{"formula": "amorphous InGaZnO4", "case": "O atom (bonded to 1 In, 2 Ga and 1 Zn at 1.87 to 2.19 Å), defect-free, quenched sample 6", "xc": "HSE06 on r2SCAN geometries", "remark": "such values missed their lab check; a learned potential made the glass; the sign means little, as η is near 1", "oxygen-17 quadrupolar coupling C_Q [MHz]": 2.28}